Compound, Symmetry, System, Functional, Result
Au2NiSn, "P4/mmm, No. 123", -, DFT-LDA, density of states within about 0.2 eV of the Fermi level 0.587 states/eV per atom
ScPtCuSn, F-43m, -, GGA-PBEsol, density of states within about 0.2 eV of the Fermi level 0.359 states/eV per atom; mean Fermi velocity 5.136 10⁵ m/s; shear modulus (Hill average) 28.20 GPa; Young's modulus (Hill average) 79.27 GPa; elastic constant C11 147.2 GPa; elastic constant C12 135.8 GPa
W8Pt, I4/mmm, -, r2SCAN meta-GGA, density of states within about 0.2 eV of the Fermi level 0.722 states/eV per atom; shear modulus (Hill average) 115.3 GPa; Young's modulus (Hill average) 307.7 GPa; elastic constant C11 439.8 GPa; elastic constant C12 248.2 GPa; elastic constant C13 234.8 GPa
Y3Pd2In3, "P-62m, No. 189", ε_biax = -1.6% in the (0001) plane, r2SCAN+D3(BJ), "density of states within about 0.2 eV of the Fermi level 0.598 states/eV per atom; mean in-plane stress, positive in tension -1.980 GPa"